DFT results

Calculations on NaSr2LaSe4 (P2/m) (-1% biaxial strain in the (001) plane) with DFT-r2SCAN yield a cell length a of 7.444 Å, a lattice constant b of 4.362 Å, a c of 7.594 Å, a mass density of 4.638 g/cm3, a mean nearest-neighbour distance of 3.029 Å and a minimum distance from Se to its nearest neighbors of 2.989 Å.